Simulation summary

compound, space group, system, functional, result
Ta3Te2, I4/mmm, -, r2SCAN+rVV10, formation energy per atom -0.29 eV per atom
wurtzite AlN, P63mc, O on N's site next to Y on Al's site, DFT-HSE06, metastable (+/0) donor level above the valence band 5.01 eV; metastable (+/0) donor level below the conduction band 0.59 eV; metastable (0/-) acceptor level above the valence band 5.01 eV; metastable (0/-) acceptor level below the conduction band 0.59 eV
hydrazinium nickel sulfate, P-1, "(100) surface plane, terminated by O (out of SO2), with H, SO (out of SO2) and O beneath, from the bulk band edges", DFT-HSE06, E_vac − E_CBM 3.18 eV
YAg2GaS4, P1, "Mg at the Y position, 1a position (0.38, 0.59, 0.97), optimal growth conditions for forming this defect", r2SCAN with HSE06 band edges, formation energy with the Fermi level at midgap 0.14 eV